Computed values

[HSE06] LiPdH in P4/mmm, (110) face, 3.9-Å-thick slab: ionization potential = 4.73 eV
[HISS] Sr₂NiO₃Cl in P4/nmm, (100) face, 3.8-Å-thick slab: ionization potential = 6.63 eV
[HSE06] Sr₂SbBr in I4₁/amd, (001) face, 10.0-Å-thick slab: ionization potential = 4.16 eV
[r2SCAN] NaTmS₂O₈ in P2₁/m, (010) face, 6.9-Å-thick slab: ionization potential = 7.70 eV
[HSE06] MgPbSe₂ in R3m, (112̄0) face, 10.0-Å-thick slab: ionization potential = 5.22 eV
[r2SCAN] ordered PbS₀.₂₅Se₀.₅Te₀.₂₅ in P4/mmm, (110) face, 6.2-Å-thick slab: ionization potential = 4.36 eV
[optB86b-vdW] BiAs3S6 in P21/m, sheet, 2 layers: ionization potential = 5.30 eV
[LDA] InBN2 in I-42d, (110) surface, 7.9 Å film: ionization potential = 5.34 eV
[PBE0@PBE] vacancy-ordered double perovskite Cs₂TeCl₆, (111) face, 6.0-Å-thick slab: ionization potential = 6.90 eV
[r2SCAN] Ag₆TeO₆ in R3̄, (112̄0) face, 10.3-Å-thick slab: ionization potential = 5.18 eV
[HSE06] InAl2NP2 in I-4m2, (100) surface, 7.5 Å film: ionization potential = 5.22 eV
[PBEsol] HgZn₂S₃ in Fdd2, (010) face, 5.9-Å-thick slab: ionization potential = 5.79 eV
[LDA] Zr₄SnSe₁₀, two-dimensional crystal: ionization potential = 5.98 eV
[r2SCAN] RbNaCdO₂, (001)-oriented film, thickness t ≈ 7 Å (ordered-cell indices), K substitution at the outermost Rb sites: ionization potential = 4.06 eV
[r2SCAN] FeF₂ in C2/m, (110) face, 12.0-Å-thick slab (remark: not the ground state): ionization potential = 4.24 eV
[EV93] Sr₂ZnO₂I₂ in I4/mmm, two-dimensional crystal, number of layers: 2: ionization potential = 4.73 eV
[BLYP+D3(BJ)] Cs₂PoI₆ in Fm3̄m, (111) face, 6.8-Å-thick slab: ionization potential = 5.28 eV
[LDA] CsBeF₃ in P2₁2₁2₁, (001) face, 6.5-Å-thick slab: ionization potential = 7.41 eV
[rVV10] ordered MoSe₁.₅Te₀.₅ in C2/m, two-dimensional crystal, 1 layer thick (remark: doubtful): ionization potential = 5.52 eV
[PBEsol+D3] NaGaO₂ in Pna2₁, (010) face, 10.8-Å-thick slab: ionization potential = 5.63 eV
[PBEsol] K₂TlPO₄ in Imm2, (100) face, 14.2-Å-thick slab: ionization potential = 5.15 eV
[HISS] Ag₂HfCl₆, two-dimensional crystal: ionization potential = 8.49 eV
[SCAN] SiGe₂N₄ in P2₁/m, (010) face, 6.0-Å-thick slab: ionization potential = 6.42 eV
[HSE06] WSTe, Mo substituting for W (6-fold site) in a sheet, 1-in-12 replacement: ionization potential = 5.35 eV
[r2SCAN-L] CsGaCl₃ in P1̄, (010) face, 19.9-Å-thick slab: ionization potential = 5.94 eV
[PBEsol] CaOBr, Cl substituting for Br in a sheet, 1-in-8 replacement: ionization potential = 7.35 eV
[HSE06+D3(BJ)] Hf₄PtS₁₀ in C2/m, two-dimensional crystal, 1 layer thick (remark: doubtful: the run may have ended in a false, metastable or unconverged electronic or spin state): ionization potential = 6.83 eV
[HSE06] YCuS₂ in Pnma, (100) face, 19.9-Å-thick slab: ionization potential = 6.21 eV
[rVV10] TiSn₄S₉Se in Cm, two-dimensional crystal, 1 layer thick: ionization potential = 6.19 eV
[r2SCAN] ordered AlP₀.₄As₀.₂Sb₀.₄ in R3m, (112̄0) face, 8.2-Å-thick slab: ionization potential = 5.34 eV
[rev-vdW-DF2] CaMgS₂ in Cmcm, (001) face, 16.4-Å-thick slab: ionization potential = 5.38 eV
[r2SCAN+rVV10] ordered Hg₀.₂₅Zn₀.₇₅S₀.₂₅Te₀.₇₅ in Amm2, (010) face, 17.0-Å-thick slab: ionization potential = 5.41 eV